| Crystal | Space group | System | Method | Remark | Result |
|---|---|---|---|---|---|
| NaCd$_{2}$GaSe$_{4}$ | I-42m, tetragonal | - | PBEsol | - | cell volume per atom 27.3 Å³/atom |
| NiAs-type chromium(II) telluride | P6$_{3}$/mmc, hexagonal | - | BEEF-vdW | without LO-TO splitting | top zone-centre optical mode 191 1/cm |
| KTl$_{2}$InBr$_{4}$ | P2/m, monoclinic | (100) plane strained biaxially by -2.4%, remaining dimensions unchanged | PBEsol | - | wavenumber of the lowest-lying optical phonon at the Brillouin zone centre (negative if imaginary) 13.82 1/cm; ⟨ε$_{∞}$⟩ 5.224; n$_{∞}$ (orientational average) 2.286 |
| Cs$_{4}$SnPbSb$_{4}$ | I222, orthorhombic | - | PBEsol | doubtful: the gap is so narrow that the bands may be inverted | conduction-band effective mass 2.00 m₀ |
| Al$_{2}$Si$_{2}$S$_{3}$O$_{3}$ | P1, triclinic | - | PBEsol | - | cell volume per atom 14.3 Å³/atom |
| Mg4RhPd2Au | R-3m | - | PBEsol | - | cell volume per atom 15.6 Å³/atom |
| In2GaAlP4 | I-4 | - | r2SCAN | - | density 4.085 g cm⁻³; average distance from each atom to its closest neighbor 2.417 angstrom; lattice parameter a 5.691 angstrom; lattice parameter c 11.30 angstrom; mean In–neighbor distance (4 nearest neighbors) 2.551 angstrom; mean Ga–neighbor distance (4 nearest neighbors) 2.372 angstrom |
| Mg$_{4}$HgZnTe$_{6}$ | P3m1, trigonal | cell parameters taken from Cd$_{4}$HgZnTe$_{6}$ | SevenNet-l3i5 (machine-learned potential) | - | wavenumber of the lowest-lying optical phonon at the Brillouin zone centre (negative if imaginary) 19.09 1/cm |